Simulation summary

Formula, Symmetry, Case, Theory, Remark, Result
monoclinic ZnN₂F₂, C2/m, pressure: 1 GPa, HSE06+D3(BJ), doubtful, calculated band gap Eg 7.40 eV
tetragonal CaWS₄, I4₁/a, -, PET-MAD-S 1.6 (machine-learned potential), -, bulk modulus B0 44 GPa
hexagonal PdSn, P6₃/mmc, -, SG4, -, lowest zone-center optical phonon frequency (negative if imaginary) 114.0 1/cm
orthorhombic LaOs₂B₂, Fddd, -, GGA-PBEsol, -, D(E) averaged from about 0.2 eV below to about 0.2 eV above EF 0.384 states/eV per atom